Simulation summary

Si (space group Fd-3m), interstitial Zr at the Frank partial of vacancy type, Burgers vector 1/3⟨111⟩, line along ⟨110⟩, fault plane (111), core structure: 5/7 ring, with every atom fourfold, one defect per 15.4 Å of line by dielectric-dependent r2SCAN hybrid on r2SCAN geometries (remark: the same calculation in r2SCAN missed its lab check) -> defect–dislocation binding energy at midgap E_F, q = 0 at the core and q = +1 in the bulk, positive for attraction 1.81 eV
AlAs (space group F4̄3m), Zn substituting for Al at the Al core of a 30° Shockley partial, Burgers vector 1/6⟨112⟩, line along ⟨110⟩, glide plane (111), core structure: glide set, with its core atoms paired along the line, one defect per 16.1 Å of line by r²SCAN (remark: this method missed its lab check in Si) -> defect–dislocation binding energy for q = 0, positive for attraction 1.01 eV
GaN (space group P6₃mc), interstitial O at the core of the pure screw threading dislocation with b = [0001], b = [0001], u = [0001], lowest-energy core of those found, linear defect density 1/(10.4 Å) by r²SCAN (remark: this method missed its lab check in Si; the core shifts or is rebuilt, so it depends on the defects' spacing) -> E_b to the dislocation (E_b > 0 attractive), E_F − E_VBM = 1.02 eV 4.07 eV, E_b to the dislocation (E_b > 0 attractive), E_F − E_VBM = 2.25 eV 3.51 eV
SiC (space group F4̄3m), F substituting for C at the C core of a 90° Shockley partial, Burgers vector 1/6⟨112⟩, line along ⟨110⟩, glide plane (111), core structure: glide set, with the double-period reconstruction, one defect per 12.3 Å of line by dielectric-dependent r2SCAN hybrid on r2SCAN geometries (remark: the same calculation in r2SCAN missed its lab check in Si) -> defect–dislocation binding energy at midgap E_F, q = +1 at the core and q = +2 in the bulk, positive for attraction 3.70 eV
GaAs (space group F4̄3m), substitutional Sb on the As site at the As core of the undissociated 60° dislocation, Burgers vector 1/2⟨110⟩, line along ⟨110⟩, glide plane (111), core structure: glide set, with a 5/7 ring and a single period, one defect per 16.0 Å of line by r²SCAN (remark: this method missed its lab check in Si) -> defect–dislocation binding energy for q = 0, positive for attraction 0.38 eV
AlSb (space group F4̄3m), Sb on Al's site at the Sb core of the 30° Shockley partial, Burgers vector 1/6⟨112⟩, line along ⟨110⟩, glide plane (111), core structure: glide set, with its core atoms paired along the line, one defect per 17.5 Å of line by HSE06 on r2SCAN geometries (remark: the same calculation in r2SCAN missed its lab check in Si) -> defect–dislocation binding energy for q = 0, positive for attraction 0.84 eV
InP (space group F4̄3m), Ge substituting for In at the In core of a 90° Shockley partial, Burgers vector 1/6⟨112⟩, line along ⟨110⟩, glide plane (111), core structure: glide set, with the double-period reconstruction, one defect per 16.7 Å of line by r²SCAN (remark: this method missed its lab check in Si; includes the potential of a charged line, which depends on the cell) -> E_b to the dislocation (E_b > 0 attractive), E_F − E_VBM = 0.54 eV 0.91 eV, E_b to the dislocation (E_b > 0 attractive), E_F − E_VBM = 1.03 eV 0.91 eV
GaP (space group F4̄3m), Zn_i at the P-terminated core of the 30° Shockley partial, Burgers vector 1/6⟨112⟩, line along ⟨110⟩, glide plane (111), core structure: glide set, with its core atoms paired along the line, one defect per 15.4 Å of line by dielectric-dependent r2SCAN hybrid on r2SCAN geometries (remark: the same calculation in r2SCAN missed its lab check in Si) -> defect–dislocation binding energy at midgap E_F, q = 0 at the core and q = +2 in the bulk, positive for attraction 2.75 eV
C (space group Fd3̄m), N interstitial at the 90° Shockley partial dislocation, Burgers vector 1/6⟨112⟩, line along ⟨110⟩, glide plane (111), core structure: glide set, with the double-period reconstruction, one defect per 10.1 Å of line by dielectric-dependent r2SCAN hybrid on r2SCAN geometries (remark: the same calculation in r2SCAN missed its lab check in Si; the core shifts or is rebuilt, so it depends on the defects' spacing) -> defect–dislocation binding energy at midgap E_F, q = +1 at the core and q = 0 in the bulk, positive for attraction 5.60 eV
ZnS (space group F4̄3m), P substituting for S at the S core of a 30° Shockley partial, Burgers vector 1/6⟨112⟩, line along ⟨110⟩, glide plane (111), core structure: glide set, unreconstructed, one defect per 15.2 Å of line by dielectric-dependent r2SCAN hybrid on r2SCAN geometries (remark: the same calculation in r2SCAN missed its lab check in Si; includes the potential of a charged line, which depends on the cell) -> defect–dislocation binding energy at midgap E_F, q = +1 at the core and q = -1 in the bulk, positive for attraction 0.95 eV
GaSb (space group F4̄3m), oxygen on the antimony sublattice at the Ga-core 30° Shockley partial dislocation, Burgers vector 1/6⟨112⟩, line along ⟨110⟩, glide plane (111), core structure: glide set, with its core atoms paired along the line, one defect per 17.3 Å of line by r²SCAN (remark: this method missed its lab check in Si; includes the potential of a charged line, which depends on the cell) -> E_b to the dislocation (E_b > 0 attractive), E_F − E_VBM = 0.09 eV 1.03 eV, E_b to the dislocation (E_b > 0 attractive), E_F − E_VBM = 0.36 eV 0.65 eV
W (space group Im3̄m), He interstitial at a ⟨100⟩ edge dislocation, Burgers vector b = ⟨100⟩, ξ = ⟨011⟩, glide on (011), linear defect density of 1 per 8.9 Å by RPBE on PBEsol geometries (remark: the same calculation in r2SCAN missed its lab check) -> defect–dislocation interaction energy, with attraction counted as positive 3.88 eV
Nb (space group Im-3m), S on Nb's site at the 1/2⟨111⟩ screw dislocation, Burgers vector 1/2⟨111⟩, line along ⟨111⟩, one defect per 8.5 Å of line by GGA-PBEsol (remark: the same calculation in r2SCAN missed its lab check in other metals) -> defect–dislocation interaction energy, with attraction counted as positive 0.86 eV
Ge (space group Fd3̄m), Cr_Ge at a Lomer edge dislocation, Burgers vector 1/2⟨110⟩, line along ⟨110⟩, glide plane (001), core structure: 5/7 ring, one defect per 16.1 Å of line by HSE06 on r2SCAN geometries (remark: the same calculation in r2SCAN missed its lab check in Si; an electronic state is unsure; the crystal between the cell's cores is strongly sheared) -> defect–dislocation binding energy (>0 attractive), Fermi level 12% up the band gap, core charge -2, bulk charge 0 0.86 eV
CdTe (space group F-43m), Cd vacancy at the Te core of the 30° Shockley partial, Burgers vector 1/6⟨112⟩, line along ⟨110⟩, glide plane (111), lowest core structure found, one defect per 18.5 Å of line by r²SCAN (remark: this method missed its lab check in Si) -> defect–dislocation binding energy (>0 attractive), Fermi level 57% up the band gap, core charge 0, bulk charge -2 0.61 eV, defect–dislocation binding energy for q = 0, positive for attraction 1.50 eV, defect–dislocation binding energy for q = -2, positive for attraction -0.36 eV